Simulation summary

Calculations on gaseous B2H6 (name: diborane) with binary-encounter-Bethe (BEB) theory on G0W0 levels//ωB97X-D3(BJ) (remark: not checked against measurements) yield a total ionisation cross section σ_ion for 200 eV electrons of 4.49 Å², a total ionisation cross section σ_ion for 500 eV electrons of 2.55 Å² and a total ionisation cross section σ_ion for 1000 eV electrons of 1.53 Å².
With HSE06 hybrid DFT, we obtain for the Mn interstitial in Al2SbAs (P-4m2) (alloy with an ordered atomic arrangement) (remark: a lower state may be missing; spin-orbit coupling matters here, and is left out; less sure for a partly filled d or f shell; this method missed its lab check) a charge-state transition level (2+/+) referenced to the VBM of 0.85 eV and a charge-state transition level (2+/+) under the CBM of 0.49 eV.
Calculations on the band of the Hf-O stretch of OH bonded to Hf (mixed with the bend of OH bonded to Hf; 2 modes per cell) at the reacting site after the step Hf-O-H* + Zr(NMe2)4 → Hf-O-Zr(NMe2)3* + HNMe2 (earlier: HfCl4 binds at O-H and loses Cl as HCl, then H2O replaces the grafted group's Cl with OH, releasing HCl (three times)) on α-cristobalite SiO2(101) with 4.9 single silanols per nm² (1.6 nm² cell) with r2SCAN+rVV10 (remark: such values missed their lab check in r2SCAN+rVV10; the product may have lower forms; less sure, as it couples to atoms that were held) yield an intensity-weighted band centre (harmonic) of 594 cm^-1 and a harmonic wavenumber after deuteration (H → D) of 588 cm^-1.
With r2SCAN meta-GGA, we obtain for a Zn atom (bonded to 4 O; 3.78 Å from the defect) at an O vacancy holding one H (charge -1; as H on metal; the missing O was bonded to 1 In, 1 Ga and 2 Zn; nearest metals Zn at 1.9 Å, Zn at 2.0 Å, Ga at 2.0 Å, In at 2.2 Å and Zn at 2.8 Å) in amorphous In-Ga-Zn oxide (In:Ga:Zn = 1:3:6) (remark: not checked against measurements; a learned potential made the glass; it may ionize in a larger cell; metals trap two of the electrons, and in HSE06 such forms are almost never as stable as charge +1; without the cell's charged background, about 0.2 eV higher per unit of positive charge; with the core hole its sign may differ) an initial-state contribution to the Zn 1s binding energy shift from the average over Zn atoms in the defect-free film of 0.35 eV and an initial-state Zn 1s core-level binding energy shift relative to the same atom in the defect-free structure of 0.10 eV.
Calculations on Y–O bond cleavage in the yttrium silicate cluster model Y(OH)2(H2O)–OSi(OH)3 by HF with H3O⁺ in aqueous solution (3 more waters included explicitly, 1 mol dm⁻³ etchant with its components already associated, metal first takes up the new ligand) with ωB97M-V/C-PCM//B3LYP-D4 (remark: this method missed its lab check; the metal has fewer neighbors than in many solids, so may react far more easily than its film; the metal may hold too few waters; ωB97M-V's barriers on metals are below measured ones; forms with a further bridge, which can be much lower, were left out) yield a Gibbs free energy of activation ΔG‡ at 25 °C for the greatest climb from the reactants or any previously reached minimum of 41.4 kJ mol⁻¹ and a common logarithm of the transition-state theory (TST) rate per bond per second with 1 molar pre-associated etchant at 25 °C of 5.5.
With ωB97M-V/SMD//B3LYP-D4, we obtain for Si–Br bond cleavage by F⁻ in SiH2(SiH3)–Br (a cluster model of halogen-etched silicon) in aqueous solution (associative attack at 1 molar etchant, with 3 more water molecules included explicitly) (remark: this method missed its lab check; no saddle was found, so a constrained structure stands in for it) an electronic energy of TS2 (Si-Br bond cleavage) relative to the separated reactants of -98.9 kJ mol⁻¹.
With r2SCAN meta-GGA, we obtain for Al on Ge's site next to a vacancy of O in rutile GeO2 (P42/mnm) (in its lowest form at each charge) (remark: its two charges lie on unlike sites or axes; not checked against measurements) a charge-state transition level (+/−) referenced to the VBM of 1.96 eV, a dε(+1/-1)/dP, referenced to the VBM of 3 meV/GPa and a pressure coefficient of the energy separation from the (+1/-1) level up to the CBM of 49 meV/GPa.
With PBEsol ΔSCF on r2SCAN+rVV10 geometries, we obtain for a surface Zn atom (bonded to 3 O, and to Cl of the adsorbate; 0.1 Å above the adsorbate-free surface's top heavy atom; one of 3 alike) beside reacted MoO2Cl2 (split into ClMoO2 (on O and Zn) and Cl (on Zn)) on bare wurtzite ZnO(10-10) (coverage 0.75 per nm²) (remark: its lab check passed, but had no case like this; other products may be lower) a ΔBE(Zn 2p3/2) vs. the substrate peak of 0.57 eV.